compound, symmetry, method, result
monoclinic Cs2Cd3Br8, C2/m, r2SCAN+rVV10, nearest-neighbour Cd–Br distance 2.74 angstrom; nearest-neighbour Cs–Br distance 3.50 angstrom
hexagonal Ba2RhTaO6, P6_3/mmc, r2SCAN, nearest-neighbour Ta–O distance 1.94 angstrom; nearest-neighbour Rh–O distance 2.03 angstrom; nearest-neighbour Ba–O distance 2.78 angstrom
tetragonal Sc5RuAg4, P4/mmm, r2SCAN, nearest-neighbour Sc–Ru distance 2.79 angstrom; nearest-neighbour Sc–Ag distance 2.94 angstrom
orthorhombic Hf3Ru4Al, Pmmm, r2SCAN, nearest-neighbour Hf–Ru distance 2.67 angstrom; nearest-neighbour Ru–Al distance 2.71 angstrom
orthorhombic EuZnGeS4, Fddd, r2SCAN, nearest-neighbour Ge–S distance 2.18 angstrom; nearest-neighbour Zn–S distance 2.30 angstrom; nearest-neighbour Eu–S distance 3.01 angstrom
cubic TaFe4Cu, F-43m, r2SCAN, Fe–Fe nearest-neighbor distance 2.37 angstrom; nearest-neighbour Fe–Cu distance 2.78 angstrom; nearest-neighbour Ta–Fe distance 2.78 angstrom
orthorhombic Tl2Pu2Cl7, Cmmm, r2SCAN+rVV10, nearest-neighbour Pu–Cl distance 2.83 angstrom; nearest-neighbour Tl–Cl distance 3.10 angstrom
trigonal RbNaReBr6, P-31c, r2SCAN+rVV10, nearest-neighbour Re–Br distance 2.52 angstrom; nearest-neighbour Na–Br distance 2.91 angstrom; nearest-neighbour Rb–Br distance 3.35 angstrom
Mg8PdPt2, Immm, r2SCAN, nearest-neighbour Mg–Pt distance 2.74 angstrom; nearest-neighbour Mg–Pd distance 2.85 angstrom
monoclinic Cs6H3ClF2, C2/m, r2SCAN+rVV10, nearest-neighbour Cs–F distance 2.99 angstrom; nearest-neighbour Cs–H distance 2.99 angstrom; nearest-neighbour Cs–Cl distance 3.31 angstrom
rhombohedral Pr2Zn17, R-3m, r2SCAN, Zn–Zn nearest-neighbor distance 2.56 angstrom; nearest-neighbour Pr–Zn distance 3.12 angstrom
LaAgZnIn, F-43m, r2SCAN, nearest-neighbour Ag–In distance 3.09 angstrom; nearest-neighbour La–Ag distance 3.09 angstrom; nearest-neighbour La–Zn distance 3.09 angstrom
monoclinic Ca4Au5Si3, Cm, r2SCAN, nearest-neighbour Au–Si distance 2.50 angstrom; Si–Si nearest-neighbor distance 2.53 angstrom; nearest-neighbour Ca–Au distance 2.97 angstrom; nearest-neighbour Ca–Si distance 3.06 angstrom
monoclinic Au3Sn2Sb2, C2/m, r2SCAN+rVV10, nearest-neighbour Au–Sn distance 2.74 angstrom; nearest-neighbour Au–Sb distance 2.81 angstrom
monoclinic RbGeH, P2_1/m, r2SCAN+rVV10, nearest-neighbour Ge–H distance 1.60 angstrom; nearest-neighbour Rb–H distance 2.71 angstrom
CrFeRh, P-6m2, r2SCAN, nearest-neighbour Cr–Fe distance 2.39 angstrom; Rh–Rh nearest-neighbor distance 2.62 angstrom
triclinic C26H20O4, P-1, r2SCAN+rVV10, nearest-neighbour C–H distance 1.08 angstrom; C–C nearest-neighbor distance 1.34 angstrom; nearest-neighbour C–O distance 1.36 angstrom
rhombohedral Tl2SrSe2, R-3m, r2SCAN+rVV10, nearest-neighbour Tl–Se distance 3.04 angstrom; nearest-neighbour Sr–Se distance 3.11 angstrom
C7H6OS, P-1, r2SCAN+rVV10, nearest-neighbour C–H distance 1.08 angstrom; nearest-neighbour C–O distance 1.22 angstrom; C–C nearest-neighbor distance 1.38 angstrom; nearest-neighbour C–S distance 1.71 angstrom
orthorhombic Ru3RhGa4, Pmmm, r2SCAN, nearest-neighbour Ru–Ga distance 2.58 angstrom; nearest-neighbour Rh–Ga distance 2.60 angstrom
tetragonal CeOsSi3, I4mm, r2SCAN, nearest-neighbour Os–Si distance 2.34 angstrom; nearest-neighbour Ce–Si distance 3.07 angstrom
triclinic C12H20Cl2N2OPt, P-1, r2SCAN+rVV10, nearest-neighbour N–H distance 1.02 angstrom; nearest-neighbour H–C distance 1.08 angstrom; nearest-neighbour C–O distance 1.36 angstrom; C–C nearest-neighbor distance 1.39 angstrom; nearest-neighbour N–Pt distance 2.06 angstrom; nearest-neighbour Pt–Cl distance 2.31 angstrom
tetragonal ZrCr2Al4, I4/mmm, r2SCAN, Cr–Cr nearest-neighbor distance 2.55 angstrom; Al–Al nearest-neighbor distance 2.58 angstrom; nearest-neighbour Zr–Al distance 2.84 angstrom
BiZrIrO6, P-31c, r2SCAN, nearest-neighbour Ir–O distance 1.97 angstrom; nearest-neighbour Zr–O distance 2.10 angstrom; nearest-neighbour Bi–O distance 2.36 angstrom
orthorhombic Mn6CoRu5, Immm, r2SCAN, nearest-neighbour Mn–Co distance 2.51 angstrom; nearest-neighbour Mn–Ru distance 2.55 angstrom
MgZrGaAl, Pmmm, r2SCAN, nearest-neighbour Mg–Ga distance 2.92 angstrom; nearest-neighbour Zr–Al distance 2.92 angstrom
monoclinic BaPb2GeCl8, P2/m, r2SCAN+rVV10, nearest-neighbour Ge–Cl distance 2.76 angstrom; nearest-neighbour Pb–Cl distance 2.92 angstrom; nearest-neighbour Ba–Cl distance 3.05 angstrom
monoclinic C4H5N3S, P2_1/c, r2SCAN+rVV10, nearest-neighbour C–H distance 1.08 angstrom; nearest-neighbour C–N distance 1.32 angstrom; nearest-neighbour C–S distance 1.74 angstrom
cubic DyCu6O8Cl, Fm-3m, r2SCAN, nearest-neighbour Cu–O distance 1.91 angstrom; nearest-neighbour Dy–O distance 2.30 angstrom; nearest-neighbour Cu–Cl distance 3.24 angstrom
monoclinic Mg2InSi, P2_1/m, r2SCAN, nearest-neighbour In–Si distance 2.78 angstrom; nearest-neighbour Mg–Si distance 2.78 angstrom
tetragonal Rb2NpBr2Cl4, I4/mmm, r2SCAN+rVV10, nearest-neighbour Np–Cl distance 2.59 angstrom; nearest-neighbour Np–Br distance 2.76 angstrom; nearest-neighbour Rb–Br distance 3.67 angstrom
Tl2SrNpS4, P2/m, r2SCAN+rVV10, nearest-neighbour Np–S distance 2.66 angstrom; nearest-neighbour Sr–S distance 2.94 angstrom; nearest-neighbour Tl–S distance 3.14 angstrom